Computed values

compound	symmetry	case	method	remark	result
Zn7STe6	R-3m	-	PET-OMAD-S (machine-learned potential)	-	elastic constant C44 35.64 GPa; Hill-averaged Poisson ratio 0.322; polycrystalline longitudinal elastic wave velocity vl 3.774 km s⁻¹; polycrystalline shear wave velocity 1.935 km s⁻¹; Debye temperature ΘD from the average sound velocity 231.6 K
RbClF6	R-3m	-	SevenNet-0 (machine-learned potential)	doubtful: it relaxed to a cell whose proportions differ from the given one's by over 8%	atomic volume 18.5 A^3/atom
Co2PtSc	No. 123	spins parallel	HISS	-	DOS near EF (about ±0.4 eV) 0.280 states/eV per atom; spin polarization near EF -66.44 %; largest atomic spin magnetic moment 1.718 μB
MAX-phase GaTi2N	-	+0.75% uniaxial strain along [0001]	r²SCAN	-	atomic volume 12.9 A^3/atom